Calculated properties

formula & space group & case & theory & remark & ²⁹Si Fermi contact term [MHz] & ²⁹Si dipolar hyperfine coupling T (A∥ = a$_{iso}$ + 2T) [MHz] \\
\hline
diamond cubic silicon & - & platinum at a substitutional site neighboring oxygen at an interstitial site, charge -1, spin 1/2, about Cs symmetry, nucleus: Si with 4 Si at 2.35 to 2.37 Å, 3.81 Å from the atom with the most spin, mean of 2 alike & DD-PBE0 on HSE06 geometries & sensitive to the k-mesh; rough, as it's sensitive to the k-mesh; the isotropic part lacks core polarization & -29.8 & -3.24 \\
4H-SiC & P63mc & interstitial Ti, 4H polytype, charge +3, spin 1/2, about Cs symmetry, nucleus: Si with 4 C at 1.77 to 2.04 Å and 1 Ti at 2.31 Å, 2.31 Å from the atom with the most spin, mean of 2 alike & r²SCAN on HSE06 geometries & a mean over unlike nuclei or directions; the isotropic part lacks core polarization & 7.89 & -1.59 \\